With LDA, we obtain for perovskite SrHfO3 with 2 Gd for Sr and 1 Sr vacancy in 8 formula units (lowest arrangement found, stress-free, space group Pm, pseudocubic axes a ≤ b ≤ c) (remark: not checked against measurements; includes local shifts around the defects) a mean polar displacement Δ_Hf along a of 0.034 Å, a mean polar off-centring of hafnium along the b axis of 0.000 Å, a mean polar displacement Δ_Hf along c of 0.035 Å and an ionic polarisation using formal charges of 12.2 μC/cm2.